Simulation summary

Formula	Symmetry	System	Theory	Remark	Result	expt.
Cs3 F1 Po1	Pm-3m	-	hybrid DFT (HSE06)	-	volume 42 Å^3/atom	-
NbW4Mo5	P4/mmm	-	PET-OMat-S (machine-learned potential)	-	shear modulus (VRH average) 121.0 GPa; polycrystalline Young's modulus (Hill) 314.4 GPa; C11 454.2 GPa; C12 165.7 GPa; C13 163.0 GPa; C33 450.0 GPa	-
S4 Sn1 Te1	P2/m	strained +1.5% in shear between [100] and [010]	GLLB-SC	-	electron effective mass m* 0.50 m_0	-
Hf4 Se1	Pm-3m	-	hybrid DFT (HSE06)	-	average DOS within approximately ±0.2 eV of the Fermi level 0.455 states/eV per atom	-
Au1 Ba6 Ni1	P-31c	-	PET-OMat-S (machine-learned potential)	-	lowest optical phonon frequency at Γ (imaginary shown as negative) 25.06 cm⁻¹	-
Ta3W2	I4/mmm	-	DFT (r2SCAN)	-	volume 17 Å^3/atom	-
CuNbO3	P21/c	-	DFT-LDA	-	computed band gap E_g 0.7 eV	CuNbO3 (phase not stated): band gap 2.0 eV (approximate)
Co1 Ti1	P4/mmm	in the TiIr lattice	hybrid DFT (HSE06)	doubtful	magnetization M 0.4 μB per atom	-
Hf1 Ir1 Li1 Sn1	F-43m	-	DD-PBE0	-	computed lowest direct bandgap 2.588 eV	-
C1 N2 Nb2 W2	Imm2	in the Nb2Cr2CN2 lattice	DFT (PBEsol)	-	average DOS within approximately ±0.2 eV of the Fermi level 0.320 states/eV per atom	-
Al5 Co1 Pt4	P4/mmm	strained +3% in shear between [001] and [100]	DFT-LDA	-	average DOS within approximately ±0.2 eV of the Fermi level 0.429 states/eV per atom	-
Co1 Ni16 Ru1	C2/m	-	DFT (PBEsol)	-	magnetization M 0.7 μB per atom	-
La3 Mg4 Sr1	I4/mmm	-	DFT (r2SCAN)	-	computed band gap E_g 0.0 eV	-
Y3Te2S2	C2/m	-	DFT (r2SCAN)	-	average DOS within approximately ±0.2 eV of the Fermi level 0.370 states/eV per atom	-
Bi1 Ga1 O2 S1	P4mm	-	MS1	-	volume 16 Å^3/atom	-
yttrium oxyiodide (YOI)	R-3m	+2.4% biaxial strain in (0001), no Poisson relaxation	r2SCAN+D3(BJ)	-	electron effective mass m* 1.27 m_0	-
ordered PbHgS0.5Te1.5	P3m1	in the Cd2Hg2STe3 lattice	DFT (PBEsol)	doubtful: the gap is so narrow that the bands may be crossed or inverted	computed band gap E_g 0.1 eV	-
Cr1 N4 V2 W1	P3m1	P3m1 chemical order, 14% hetero-pairs	DFT (PBEsol)	-	computed band gap E_g 0.0 eV	-
Ge1 In1 Li1 Se4	I-4	-	DFT (PBEsol)	-	volume 25 Å^3/atom	-
Fe3PdNi12	P4/mmm	-	DFT (PBEsol)	-	average DOS within approximately ±0.4 eV of the Fermi level 0.979 states/eV per atom; near-E_F spin polarization -53.41 %; shear modulus (VRH average) 103.3 GPa; polycrystalline Young's modulus (Hill) 268.4 GPa; C11 306.1 GPa; C12 181.0 GPa	-
Al4 Ir2 Rh1	R-3m	-	DFT (r2SCAN)	-	ΔH_f -1.0 eV/atom	-
Co1 Cu1 Rh4 Ru2	C222	-	PBEsol+DMFT	-	largest local d moment surviving at long times in the paramagnet 0.775 Bohr magnetons; maximum instantaneous local moment of a d shell 1.689 Bohr magnetons; quasiparticle mass renormalisation 1.479	-
LaCoRhPt3	Imma	-	vdW-DF-cx	not the ground state; doubtful: it includes the strain energy of another functional's geometry	ΔH_f -0.5 eV/atom	-
Cd2 S5 Sn3	R3m	-	hybrid DFT (HSE06)	doubtful: it includes the strain energy of another functional's geometry	ΔH_f -0.5 eV/atom	-
Ag1 In9 Ni5	P31m	+2% biaxial strain in (0001), no Poisson relaxation	MACE-MPA-0 (machine-learned potential)	-	energy relative to the unstrained structure 8.299 meV per atom; average in-plane stress (σ_xx + σ_yy)/2 (tensile > 0) 3.297 GPa	-
MgHg5SeTe5	P3m1	-	MS1	-	computed band gap E_g 0.0 eV	-
LaZnAl2Ge	I4mm	-	DFT (r2SCAN)	-	density 5.524 g/cc; average nearest-neighbor distance 2.662 Å; unit-cell parameter a 4.256 Å; cell parameter along the c axis 10.98 Å; mean bond length between the Ge site and its 5 nearest neighbours 2.637 Å	-
Ba1 Cu1 F1 Se1	P4/nmm	-	PET-MAD-S 1.6 (machine-learned potential)	-	volume 20 Å^3/atom	-
Nb7 Ru1	I4/mmm	-	r2SCAN-L	-	average DOS within approximately ±0.2 eV of the Fermi level 0.856 states/eV per atom	-
ScS4	P4/mcc	-	DFT (r2SCAN)	-	ΔH_f -0.9 eV/atom	-
Au3 V1	Pm-3m	noncoplanar tetrahedral spin state	WC	-	average DOS within approximately ±0.4 eV of the Fermi level 1.261 states/eV per atom; maximum spin magnetic moment on a single atom 2.444 Bohr magnetons; ΔE vs. the state converged from a ferromagnetic initial guess 133.8 meV per V atom	-
B2 In2 N5 Sc1	Cm	-	PET-MAD-S 1.6 (machine-learned potential)	-	lowest optical phonon frequency at Γ (imaginary shown as negative) -262.2 cm⁻¹	-